Calculations on an In atom (bonded to 6 O; 2.61 Å from the defect) at interstitial H (charge -1; as a hydroxyl; nearest metals In at 2.6 Å, Zn at 2.7 Å, In at 2.7 Å, Ga at 3.0 Å and Ga at 3.1 Å) in amorphous InGaZnO4 of low density (4.75 g/cm³) with r²SCAN (remark: not checked against measurements; a learned potential made the glass; metals trap two of the electrons, and in HSE06 such forms are almost never as stable as charge +1; without the cell's charged background, about 0.2 eV higher per unit of positive charge; with the core hole its sign may differ) yield an initial-state In 1s core-level binding energy shift relative to the In average in the defect-free film of -0.41 eV and an initial-state In 1s core-level binding energy shift relative to the same atom in the defect-free structure of -0.24 eV.